Mn3V2Hf (P4/mmm) by DFT (PBEsol) -> net moment 0.1 μB/atom